Within DFT (LDA), perovskite-type SrTiO3 in which barium replaces 4 of the strontium atoms in 8 formula units (one quasi-random cell, (110) film at +2% biaxial strain, space group Cc, pseudocubic axes a ≤ b, single domain at 0 K and fixed strain) (remark: the same calculation in r2SCAN+rVV10 missed its lab check; for one orientation of the dopants; the cell is polar, so this may be a frozen ferroelectric's response; omits the quantum motion that keeps real SrTiO3 non-polar) is found to have a lowest principal static dielectric constant of 43.7, a middle principal value of the diagonalised static permittivity tensor of 133 and a maximum principal static relative permittivity of 176. Within r2SCAN+rVV10 with PBEsol's Born charges and ε∞, BaZrO3 perovskite ((110) film at -2% biaxial strain, space group Imma, pseudocubic axes a ≤ b, single domain at 0 K and fixed strain) (remark: not checked against measurements) is found to have a lowest principal static dielectric constant of 32.6, a middle principal value of the diagonalised static permittivity tensor of 42.0 and a maximum principal static relative permittivity of 43.3. RP-structured Ca4Sn3O10 (stress-free, space group P21/c, the ideal Ruddlesden-Popper cell's axes a ≤ b, single domain at 0 K and fixed strain) was studied in DFT-PBEsol (remark: the Ruddlesden-Popper cell can't hold tilts that may lower it), where its lowest principal static dielectric constant equals 14.3, its middle principal value of the diagonalised static permittivity tensor equals 14.9 and its maximum principal static relative permittivity equals 17.0. Within r2SCAN+rVV10 with PBEsol's Born charges and ε∞, anatase TiO2 with 1 Nd for Ti and 1 Ta for Ti in 8 formula units (lowest arrangement found, stress-free, space group P1, the ideal anatase cell's axes a ≤ b, single domain at 0 K and fixed strain) (remark: this method missed its lab check; the cell is polar, so this may be a frozen ferroelectric's response) is found to have a lowest principal static dielectric constant of 23.3, a middle principal value of the diagonalised static permittivity tensor of 45.7 and a maximum principal static relative permittivity of 65.3. perovskite CaTiO3 with 2 N for O and 1 O vacancy in 8 formula units (lowest arrangement found, stress-free, space group P1, pseudocubic axes a ≤ b ≤ c, single domain at 0 K and fixed strain) was studied in r2SCAN+rVV10 with PBEsol's Born charges and ε∞ (remark: this method missed its lab check; the cell is polar, so this may be a frozen ferroelectric's response; r2SCAN+rVV10 overestimates undoped CaTiO3's permittivity), where its lowest principal static dielectric constant equals 95.1, its middle principal value of the diagonalised static permittivity tensor equals 113 and its maximum principal static relative permittivity equals 208. Al-doped anatase TiO2 with 2 Al substituting for Ti and 1 oxygen vacancy per 8 formula units (lowest arrangement found, (001) film at 0% biaxial strain, space group P-1, the ideal anatase cell's axes a ≤ b, single domain at 0 K and fixed strain) was studied in DFT (LDA) (remark: the same calculation in r2SCAN+rVV10 missed its lab check; the anatase cell is partly reconstructed; its symmetry isn't settled), where its lowest principal static dielectric constant equals 14.9, its middle principal value of the diagonalised static permittivity tensor equals 19.2 and its maximum principal static relative permittivity equals 21.9. the Ruddlesden-Popper phase Sr3Ti2O7 with 2 La-for-Sr and 2 Sc-for-Ti substitutions per 2 formula units (lowest arrangement found, stress-free, space group P-1, the ideal Ruddlesden-Popper cell's axes a ≤ b, single domain at 0 K and fixed strain) was studied in DFT-PBEsol (remark: the same calculation in r2SCAN+rVV10 missed its lab check), where its lowest principal static dielectric constant equals 29.0, its middle principal value of the diagonalised static permittivity tensor equals 33.6 and its maximum principal static relative permittivity equals 43.3. anatase-phase TiO2 in which cerium replaces 1 of the titanium atoms in 8 formula units (stress-free, space group Cmm2, the ideal anatase cell's axes a ≤ b, single domain at 0 K and fixed strain) was studied in DFT (LDA) (remark: the same calculation in r2SCAN+rVV10 missed its lab check; a very soft mode makes the permittivity uncertain along one axis; functionals give different space groups; the cell is polar, so this may be a frozen ferroelectric's response), where its lowest principal static dielectric constant equals 24.5, its middle principal value of the diagonalised static permittivity tensor equals 70.3 and its maximum principal static relative permittivity equals 93.2.